First-principles data

When BaSrCrO4 [#11] is calculated with r2SCAN+U, the average chromium spin moment with its induced spin polarisation included is 2 Bohr magnetons.
When IrF4 [#19] is calculated with r2SCAN, the average iridium spin moment with its induced spin polarisation included is 1 Bohr magnetons.
When RbRe2O2F9 [#13] is calculated with r2SCAN+rVV10, the average rhenium spin moment with its induced spin polarisation included is 1 Bohr magnetons.
We ran r2SCAN+rVV10 on C4H5GdN2O7S [#14] and found that its average gadolinium spin moment with its induced spin polarisation included is 7 Bohr magnetons.